{"formula": "CsKTi2O12I2", "sg": "C2", "case": "+2.4% biaxial strain parallel to (001)", "xc": "DFT-r2SCAN", "strain energy Es [meV atom⁻¹]": 3.592, "average in-plane normal stress (+ tensile, − compressive) [GPa]": 1.606}
{"formula": "anticotunnite Li2O", "case": "+1.5% strain along the [001] axis, no transverse cell relaxation", "xc": "DFT-r2SCAN", "remark": "doubtful", "harmonic mean of the directional hole effective masses [m_0]": 1.575}
{"formula": "La2Zn2SiGe", "sg": "P-6m2", "xc": "DFT-r2SCAN", "average volume per atom [A^3/atom]": 22.8}
{"formula": "La2AgAuGa4", "sg": "Amm2", "xc": "DFT-PBEsol", "electronic DOS in a window of about ±0.2 eV centered on the Fermi energy [states/eV per atom]": 0.361, "G_Hill [GPa]": 45.40, "E_VRH [GPa]": 115.6, "Hill-averaged Poisson ratio": 0.273, "vL (polycrystal) [km/s]": 4.074, "polycrystalline shear wave velocity [km/s]": 2.277}